Simulation summary

- NiCu$_5$ intermetallic (C2/m, #12), +2% biaxial strain in the (001) plane: GGA-PBEsol (remark: doubtful) mean in-plane stress, positive in tension 6.194 GPa
- BaSrZr$_2$O$_6$ (barium strontium zirconium oxide) (P4/mmm, #123), -2% biaxial strain in the (001) plane: GGA-PBEsol mean in-plane stress, positive in tension -8.356 GPa